First-principles data

1. ReWVSe3S3 in P63: HSE06 computed bandgap 1.29 eV
2. Pb3Na2Cl8 in C2/m: G0W0 with spin-orbit coupling computed bandgap 5.07 eV
3. GaAuCd2Te4 in I-42m: HSE06 computed bandgap 0.88 eV
4. MgCN2 in I-42d: r2SCAN+rVV10 computed bandgap 4.30 eV
5. GaCdCs3O4 in P212121: HSE06 computed bandgap 3.52 eV
6. SnGeSi2 in Pna21: HSE06 computed bandgap 0.90 eV
7. SiS2F12 in R-3m: HSE06+D3 computed bandgap 7.17 eV
8. Ba5Si8O21 in C2/c: PBE0 computed bandgap 7.03 eV
9. GeSb2Te in R3m: HSE06 computed bandgap 0.21 eV
10. AuIr9Zr8Sc2Sb10 in Cm: DD-r2SCANH with spin-orbit coupling computed bandgap 1.67 eV
11. VGe in Pnma, no spin: r2SCAN computed bandgap 0.00 eV
12. GaSb3O6 in P21: r2SCAN+rVV10 computed bandgap 2.63 eV
13. K3LiSi4 in P21/c: HSE06 computed bandgap 2.00 eV
14. AlNi2Zr3N in Fd-3m: r2SCAN computed bandgap 0.00 eV
15. Ba2Si3O8 in P21: HSE06 computed bandgap 6.28 eV
16. AlGa2CaON3 in P3m1: DD-r2SCANH with spin-orbit coupling computed bandgap 4.43 eV